{"formula": "polar orthorhombic (Pca21) ZrO2 with Ce on 12.5% of the cation sites, with the dopants filling adjacent cation planes in turn, normal to the polar phase's b axis", "case": "stress-free, Zr28Ce4O64 cell, lowest unconstrained path found for polarization reversal in 32 formula units", "xc": "r2SCAN+rVV10", "volume per cation at the transition state [Å³]": 34.77, "theoretical electronic band gap (at the transition state) [eV]": 2.45}
{"formula": "B-doped wurtzite AlN (25% of cations replaced), dopants in full columns along [0001]", "case": "σ = 0, Al₃₆B₁₂N₄₈ supercell, monodomain", "xc": "r2SCAN+rVV10", "remark": "not checked against measurements", "e33 [C/m²]": 1.20, "e31 [C/m²]": -0.46, "e15 [C/m²]": -0.13, "thin-film piezoelectric stress constant e31,f (clamped) [C/m²]": -0.87}
{"formula": "a single Ru adatom on Ru(0001) with Ni in a quarter of its top layer", "xc": "transition-state theory on RPBE with r2SCAN+rVV10's prefactor", "remark": "not checked against measurements; the added element's arrangement is assumed", "single-path hopping rate in the most favourable direction at 25 °C [s⁻¹]": 0.0031, "single-path hopping rate in the most favourable direction at 100 °C [s⁻¹]": 3.6, "single-path hopping rate in the most favourable direction at 250 °C [s⁻¹]": 11000, "single-path hopping rate in the most favourable direction at 400 °C [s⁻¹]": 970000}
{"formula": "gas-phase reaction BiH2(SH) → BiH2 + SH", "xc": "a collision-limit estimate on r2SCAN-D4//PBE0-D3(BJ)", "remark": "not checked against measurements", "upper limit of log10 k∞ (k∞ in s⁻¹) at 200 °C": -7.6, "upper limit of log10 k∞ (k∞ in s⁻¹) at 300 °C": -3.3, "upper limit of log10 k∞ (k∞ in s⁻¹) at 400 °C": -0.4}
{"formula": "Si", "sg": "Fd3̄m", "case": "Sb on Si's site at the extrinsic stacking fault on (111), net charge 0, dopant plus its carrier, as at high doping levels", "xc": "r2SCAN (VASP)", "remark": "not checked against measurements", "ΔE_seg (site adjacent to the fault plane, nearest position, negative = segregation favored) [eV]": 0.003, "minimum segregation energy among sites near the fault, negative if attractive [eV]": -0.038}
{"formula": "Mo(NH₂)F₅* → Mo(NH₂)F₄* + F* on the Mo/N-terminated β-Mo₂N(001) surface", "xc": "optB88-vdW//rev-vdW-DF2", "remark": "this method puts whole depositions too far uphill", "reaction energy at infinite separation of the adsorbed species [eV]": -2.15}
{"formula": "ionizing electron–Rh(CO)₃(NO) collision producing Rh(CO)₃ + NO⁺ + 2e in the gas phase", "xc": "PBE0-D3(BJ)//ωB97X-D3(BJ)", "remark": "not checked against measurements", "thermochemical threshold Eth(0 K) [eV]": 11.02}
{"formula": "diffusion of the O vacancy in bulk rock-salt MgO", "case": "charge state q = +2", "xc": "HSE06", "remark": "not checked against measurements; no finite-size charge correction", "activation energy for migration [eV]": 2.17}
{"formula": "low-density amorphous InGaZnO₄ (5.24 g/cm³)", "case": "Zn atom (bonded to 4 O at 1.96 to 2.12 Å), defect-free, melt-quenched sample 6", "xc": "r2SCAN", "remark": "such values missed their lab check; a learned potential made the glass", "electric quadrupole interaction constant C_Q(⁶⁷Zn) [MHz]": 10.4, "EFG asymmetry parameter η": 0.80}
{"formula": "hcp Os", "case": "Fuchs–Sondheimer p = 0, no grain-boundary scattering, averaged over orientations", "xc": "r2SCAN + a Boltzmann size-effect model", "remark": "not checked against measurements", "295 K resistivity of a square nanowire, 5 nm × 5 nm cross-section [micro-ohm cm]": 19.1, "295 K resistivity of a square nanowire, 10 nm × 10 nm cross-section [micro-ohm cm]": 13.1, "295 K resistivity of a square nanowire, 20 nm × 20 nm cross-section [micro-ohm cm]": 10.2, "295 K resistivity of a square nanowire, 50 nm × 50 nm cross-section [micro-ohm cm]": 8.48}
{"formula": "the reaction Rh(hfac)(CO)* → Rh(hfac)* + CO* on Rh(111)", "case": "hfac: hexafluoroacetylacetonate", "xc": "harmonic transition-state theory on rev-vdW-DF2", "remark": "this method missed its lab check on barriers", "log10 of the forward rate constant in s⁻¹ at 200 °C": 7.9, "log10 of the forward rate constant in s⁻¹ at 300 °C": 8.7, "log10 of the forward rate constant in s⁻¹ at 400 °C": 9.3, "log₁₀(k_−1/s⁻¹), reverse step, per site with θ = 1 for each reacting adsorbate, T = 300 °C": 10.3}
{"formula": "single gas-phase pair of neutral Xe and Hf atoms", "case": "CM-frame energies, classical scattering off the repulsive wall of the lowest electronic state found", "xc": "scalar-relativistic LDA", "remark": "not checked against measurements", "transport cross-section σtr at E = 100 eV [Å²]": 5.93, "transport cross-section σtr at E = 300 eV [Å²]": 3.72, "transport cross-section σtr at E = 1000 eV [Å²]": 2.10, "transport cross-section σtr at E = 3000 eV [Å²]": 1.18}
{"formula": "zinc-blende AlP", "sg": "F-43m", "case": "Sb on Al's site, neutral, 1e20 defects/cm³", "xc": "HSE06 (partly with r2SCAN force constants) + T-matrix and Boltzmann transport", "remark": "the same calculation in r2SCAN missed its lab check; from a small supercell, whose images affect the defect strongly; rough, as an atom is too loosely held to be harmonic; the force constants are rough", "average defect scattering rate of 1 THz phonons from the force-constant difference alone [ns⁻¹]": 12, "average defect scattering rate of 1.5 THz phonons from the force-constant difference alone [ns⁻¹]": 490, "average defect scattering rate of 2 THz phonons from the force-constant difference alone [ns⁻¹]": 300, "average defect scattering rate of 3 THz phonons from the force-constant difference alone [ns⁻¹]": 100, "average defect scattering rate of 4 THz phonons from the force-constant difference alone [ns⁻¹]": 100, "average defect scattering rate of 6 THz phonons from the force-constant difference alone [ns⁻¹]": 63}
{"formula": "Ga₂O₃ in the amorphous state", "case": "O atom (bonded to 3 Ga; 1.80 Å from the defect) at an O vacancy holding two H (charge +2; as one H on metal and a hydroxyl; the missing O was bonded to 3 Ga; nearest metals Ga at 1.8 Å, Ga at 1.8 Å, Ga at 2.6 Å, Ga at 3.1 Å and Ga at 3.5 Å)", "xc": "r2SCAN", "remark": "such values missed their lab check; a learned potential made the glass; the sign means little, as η is near 1", "C_Q (e²qQ/h) of ¹⁷O [MHz]": 3.92, "EFG asymmetry parameter η": 0.95}
{"formula": "Sb-substituted In₂O₃ (Ia-3, 6.25% of the In sublattice, dopant concentration 1.9×10²¹ cm⁻³)", "case": "neutral dopants periodically arranged on sites with 6-fold oxygen coordination, undoped lattice constants from r2SCAN, SOC omitted", "xc": "r2SCAN", "remark": "not checked against measurements", "theoretical mean energy of the in-gap dopant band (VBM = 0) [eV]": 2.03, "theoretical lower edge of the in-gap impurity band relative to the VBM [eV]": 1.11, "theoretical upper edge of the in-gap impurity band relative to the VBM [eV]": 2.26, "degree of filling of the impurity band in the forbidden gap [%]": 100, "in-gap IB weight on Sb [%]": 28, "percentage of the dopant-induced band in the gap residing on the atoms next to antimony [%]": 46}
{"formula": "surface decomposition of SiHCl₂* to SiHCl* + Cl* on the Si termination of CoSi₂(111)", "xc": "r2SCAN+rVV10//rev-vdW-DF2", "remark": "not checked against measurements", "reaction energy at infinite separation of the adsorbed species [eV]": -0.20}